With r2SCAN, we obtain for NbMoC2 [R-3m] a volume of 11 Å³/atom.

Calculations on LaGaO2 [R-3m] with r2SCAN yield a volume of 18 Å³/atom.